DFT results

At the MACE-MPA-0 (machine-learned potential) level, the CdInAlO₄(112̄0) surface in R3m, no. 160 (thickness t = 8.4 Å) shows a γ_surf of 0.8 J m-2.
According to DFT-PBEsol, the InGaAsP(112̄0) surface in P3m1, no. 156 (thickness t = 6.2 Å) (remark: doubtful: it includes the strain energy of another functional's geometry) has a γ_surf of 0.7 J m-2.
According to MACE-MPA-0 (machine-learned potential), the (0001) surface of GaAlO3 in R-3 (8.9 Å film) has a γ_surf of 1.0 J m-2.
According to DFT-PBEsol, the ordered Al₀.₅Ga₀.₅As(112̄0) surface in P3m1, no. 156 (thickness t = 12.0 Å) has a γ_surf of 0.7 J m-2.
At the DFT-PBEsol level, the (010) surface of NaLiTi2O4 in C2/m (4.4 Å film) shows a γ_surf of 1.4 J m-2.
According to DFT (LDA), the (110) surface of Ta in Im-3m (9.4 Å film) (remark: doubtful: it includes the strain energy of another functional's geometry) has a γ_surf of 2.6 J m-2. Experiment gives Ta (Im-3m) a mean surface energy of 2.5 J/m² (at the melting point).
At the DFT-r2SCAN level, a (001) slab of hafnium digermanide (HfGe₂) in Cmcm, no. 63 (thickness t = 3.7 Å) (remark: doubtful: it includes the strain energy of another functional's geometry) shows a γ_surf of 1.3 J m-2.
According to PET-OMAD-S+D3(BJ) (machine-learned potential), the Zn₃SSeTe(112̄0) surface in P3m1, no. 156 (thickness t = 4.1 Å) has a γ_surf of 0.5 J m-2.
At the DFT-PBE level, a (110) slab of copper(II) telluride (CuTe) in Fm3̄m, no. 225 (thickness t = 3.8 Å) (remark: doubtful: it includes the strain energy of another functional's geometry) shows a γ_surf of 0.4 J m-2.
According to PET-OMat-S (machine-learned potential), the (110) surface of YScN2 in P4/mmm (11.8 Å film) has a γ_surf of 0.9 J m-2.
According to PET-MAD-S 1.6 (machine-learned potential), the rutile vanadium dioxide(001) surface (thickness t = 8.2 Å) has a γ_surf of 1.2 J m-2.
According to PET-OMat-S (machine-learned potential), the zircon-type lutetium orthovanadate(110) surface (thickness t = 7.4 Å) has a γ_surf of 0.8 J m-2.
According to SevenNet-0 (machine-learned potential), the ordered Mg₀.₂Zn₀.₈O(100) surface in C2/m, no. 12 (thickness t = 8.7 Å) has a γ_surf of 1.6 J m-2.
According to SevenNet-l3i5 (machine-learned potential), the (100) surface of HfO2 in Pca21 (7.9 Å film) has a γ_surf of 1.1 J m-2.
At the MACE-MPA-0 (machine-learned potential) level, the L10 NiFe(110) surface (thickness t = 5.2 Å) shows a γ_surf of 2.4 J m-2.
According to PBEsol+D3(BJ), the Ga₂AlPAs₂(010) surface in Cm, no. 8 (thickness t = 4.0 Å) (remark: doubtful: it includes the strain energy of another functional's geometry) has a γ_surf of 0.9 J m-2.